Computed values

r²SCAN predicts that SrAg2In2 in I4/mmm has a Sr 4d PDOS at E$_F$ (states/eV/Sr atom) of 0.54, an Ag 4d PDOS at E$_F$ (states/eV/Ag atom) of 0.055, an In 5s PDOS at E$_F$ (states/eV/In atom) of 0.062 and an In 5p PDOS at E$_F$ (states/eV/In atom) of 0.59.
r²SCAN gives monoclinic Ca$_4$RhPt in C2/c, #15 a Ca 3d PDOS at E$_F$ (states/eV/Ca atom) of 0.32, a Rh 4d PDOS at E$_F$ (states/eV/Rh atom) of 0.23 and a Pt 5d PDOS at E$_F$ (states/eV/Pt atom) of 0.076.
r²SCAN predicts that tetragonal TiIn in P4/mmm, #123 has a Ti 3d PDOS at E$_F$ (states/eV/Ti atom) of 0.63, an In 5s PDOS at E$_F$ (states/eV/In atom) of 0.005 and an In 5p PDOS at E$_F$ (states/eV/In atom) of 0.097.
r²SCAN gives monoclinic Sc$_6$GeAs$_2$S$_3$ in C2/m, #12 a Sc 3d PDOS at E$_F$ (states/eV/Sc atom) of 0.48, a Ge 4s PDOS at E$_F$ (states/eV/Ge atom) of 0.002, a Ge 4p PDOS at E$_F$ (states/eV/Ge atom) of 0.11, an As 4s PDOS at E$_F$ (states/eV/As atom) of 0.002, an As 4p PDOS at E$_F$ (states/eV/As atom) of 0.069 and a S 3p PDOS at E$_F$ (states/eV/S atom) of 0.050.
r²SCAN gives rhombohedral Ba$_3$Pt$_7$Ag$_2$ in R-3m, #166 a Ba 5d PDOS at E$_F$ (states/eV/Ba atom) of 0.16, a Pt 5d PDOS at E$_F$ (states/eV/Pt atom) of 0.44 and an Ag 4d PDOS at E$_F$ (states/eV/Ag atom) of 0.052.
r²SCAN gives ZrCuZn3 in P21/m a Zr 4d PDOS at E$_F$ (states/eV/Zr atom) of 1.21, a Cu 3d PDOS at E$_F$ (states/eV/Cu atom) of 0.096 and a Zn 3d PDOS at E$_F$ (states/eV/Zn atom) of 0.013.
r²SCAN gives cubic MgZrPtGa in F-43m, #216 a Zr 4d PDOS at E$_F$ (states/eV/Zr atom) of 0.56, a Pt 5d PDOS at E$_F$ (states/eV/Pt atom) of 0.28, a Ga 4s PDOS at E$_F$ (states/eV/Ga atom) of 0.050 and a Ga 4p PDOS at E$_F$ (states/eV/Ga atom) of 0.33.
r²SCAN predicts that Ir7Zn in Fm-3m has an Ir 5d PDOS at E$_F$ (states/eV/Ir atom) of 0.80 and a Zn 3d PDOS at E$_F$ (states/eV/Zn atom) of 0.018.
r2SCAN+rVV10 gives monoclinic La$_6$BiSb$_3$Te$_2$ in C2/m, #12 a Te 5s PDOS at E$_F$ (states/eV/Te atom) of 0.002 and a Te 5p PDOS at E$_F$ (states/eV/Te atom) of 0.058.
r²SCAN gives trigonal Ba$_3$InTi$_2$O$_9$ in P-3m1, #164 a Ba 5d PDOS at E$_F$ (states/eV/Ba atom) of 0.034, an In 5s PDOS at E$_F$ (states/eV/In atom) of 0.00, an In 5p PDOS at E$_F$ (states/eV/In atom) of 0.014, a Ti 3d PDOS at E$_F$ (states/eV/Ti atom) of 0.014 and an O 2p PDOS at E$_F$ (states/eV/O atom) of 0.57.
r²SCAN gives triclinic MgAg$_5$Au$_5$ in P-1, #2 an Ag 4d PDOS at E$_F$ (states/eV/Ag atom) of 0.034 and an Au 5d PDOS at E$_F$ (states/eV/Au atom) of 0.064.
r²SCAN gives triclinic Mg$_2$Ga$_7$Al$_2$ in P-1, #2 a Ga 4s PDOS at E$_F$ (states/eV/Ga atom) of 0.11, a Ga 4p PDOS at E$_F$ (states/eV/Ga atom) of 0.31 and an Al 3p PDOS at E$_F$ (states/eV/Al atom) of 0.20.